C2H2 adsorbed on Si-precovered Rh(111) with 15.9 Si atoms per nm², supercell area of 1.01 nm²
functional: r2SCAN+rVV10//rev-vdW-DF2
remark: the same calculation in rev-vdW-DF2 missed its lab check on clean surfaces; the slab's lower magnetic state isn't used
surface binding energy of the adsorbate, E_b (negative if bound): -2.41 eV
change in adsorbate binding energy from the clean surface (positive = weakened, negative = strengthened): 0.74 eV

SiH4 adsorbed on hydroxylated β-Ga2O3(010), with 5.8 terminal OH and 5.8 bridging OH per nm², coverage 0.73 per nm², intact
functional: rev-vdW-DF2//r2SCAN+rVV10
remark: not checked against measurements
adsorption energy, negative when adsorption is favourable: -0.26 eV

ClF3 on am-SiO2 with a surface OH concentration of 4.1×10¹⁴ cm⁻², intact molecule, surface coverage 0.69 nm^-2
functional: rev-vdW-DF2//r2SCAN+rVV10
remark: the same calculation in r2SCAN+rVV10 missed its lab check; one small patch, and a learned potential made the glass; the surface is metastable, as it has a lower form
adsorption energy, negative when adsorption is favourable: -0.68 eV

EtCpH adsorbed on the Co(0001) surface, EtCpH: 1-ethylcyclopentadiene
functional: optB88-vdW//rev-vdW-DF2
remark: the same calculation in rev-vdW-DF2 missed its lab check
surface binding energy of the adsorbate, E_b (negative if bound): -1.65 eV
formation energy relative to CH4(g) and H2(g): 5.43 eV

BuOH adsorbed on β-Si3N4(0001) with 6.0 NH2 and 6.0 NH per nm², intact molecule, surface coverage 0.67 nm^-2
functional: RPBE-D3//r2SCAN+rVV10
remark: not checked against measurements
adsorption energy, negative when adsorption is favourable: -0.71 eV

AlMe3 adsorbed on Si(111), with one F on each top Si atom, coverage 0.87 per nm², intact
functional: CCSD(T)-corrected RPA+rSE//r2SCAN+rVV10
remark: not checked against measurements; an idealized termination; counts from the monomer, though the vapour can be largely dimers
adsorption energy, negative when adsorption is favourable: -0.35 eV

NH3 adsorbed on the clean Ni(100) surface, intact molecule, surface coverage 1.04 nm^-2
functional: RPBE
remark: the same calculation in r2SCAN+rVV10 missed its lab check
adsorption energy, negative when adsorption is favourable: -0.62 eV

hexafluorobutadiene adsorbed on Ge(100)-(2×1), with one H on each dimer atom, intact molecule, surface coverage 0.78 nm^-2
functional: HSE06-D3//r2SCAN+rVV10
remark: not checked against measurements; at best metastable, as a reacted form is lower in r2SCAN+rVV10
adsorption energy, negative when adsorption is favourable: -0.32 eV

Al(CH3)3(ads) on θ-CuAl2(001) (Al-term., 6.8 CH3/nm² preadsorbed), supercell area of 1.46 nm²
functional: optB88-vdW//rev-vdW-DF2
remark: the same calculation in rev-vdW-DF2 missed its lab check on clean surfaces; the surface itself rearranges
surface binding energy of the adsorbate, E_b (negative if bound): -0.65 eV

MoF6 adsorbed on fluorinated α-Al2O3(0001), with 15.3 bridging F per nm², coverage 0.73 per nm², intact
functional: RPA+rSE@PBEsol//r2SCAN+rVV10
remark: not checked against measurements
adsorption energy, negative when adsorption is favourable: -0.24 eV

SiH(NMe2)3 adsorbed on bare amorphous InGaZnO4, intact molecule, surface coverage 0.86 nm^-2
functional: HSE06-D3//r2SCAN+rVV10
remark: not checked against measurements; one small patch, and a learned potential made the glass; at best metastable, as a reacted form is lower in r2SCAN+rVV10; a bond of the surface opens
adsorption energy, negative when adsorption is favourable: -2.80 eV

CH2CHCHCH2 adsorbed on Ir(211)
functional: r2SCAN+rVV10//rev-vdW-DF2
remark: the same calculation in rev-vdW-DF2 missed its lab check
surface binding energy of the adsorbate, E_b (negative if bound): -3.80 eV
formation energy relative to CH4(g) and H2(g): 1.55 eV